calcium cobalt tantalum oxide Ca2CoTaO6 in P21/m, temperature: 300 by Boltzmann equation in r2SCAN -> orientation-averaged phonon thermal conductivity at 300 K from r²SCAN Boltzmann transport calculations 7.20 W/(m K), lowest directional κ_L at 300 K (r2SCAN, phonon BTE) 6.67 W/(m K), ratio of maximum to minimum directional lattice thermal conductivity at 300 K from the Boltzmann transport equation with the r2SCAN functional 1.14, average phonon linewidth-to-frequency ratio at 300 K from the Boltzmann transport equation with r2SCAN 1.79 %, fraction of the phonon thermal conductivity carried by interband tunneling at 300 K (r2SCAN BTE) 7.09 %
zirconium molybdenum nitride ZrMoN2 in P63/mmc, temperature: 300, grain: 20 by Boltzmann equation in r2SCAN+rVV10 (remark: without scattering by electrons; metallic, and in good metals electrons carry most of the heat; the lattice part leaves out scattering by electrons, so may be too high) -> orientation-averaged phonon thermal conductivity at 300 K from r²SCAN Boltzmann transport calculations 26.47 W/(m K), lowest directional κ_L at 300 K (r2SCAN, phonon BTE) 13.41 W/(m K), ratio of maximum to minimum directional lattice thermal conductivity at 300 K from the Boltzmann transport equation with the r2SCAN functional 2.46, average lattice thermal conductivity at 300 K for a grain size of 20 nm (r2SCAN+rVV10) 9.75 W/(m K)